Simulation summary

Compound; Space group; System; Theory; Surface energy σ [J/m²]
Hf4IrAu (110) surface; P4/mmm, No. 123; slab thickness = 6.8 Å; PBEsol; 2.04